Computed values

r2SCAN+DMFT at 600 K with U = 9 eV and no U on the anions predicts that Ca2V3O8 (calcium vanadium oxide) (space group C2/m, #12) (u: 9.0, double counting: following, bands: r2scan, kelvin: 600, wavelength: 633) has a reflectance at 633 nm by DMFT of 13 %, an absorption coefficient at 633 nm by DMFT of 2.1 per μm, a photon energy at which an insulator's absorption reaches 5 per μm by DMFT of 3.3 eV and a solar absorptance of an insulator's 200 nm film by DMFT of 38 %.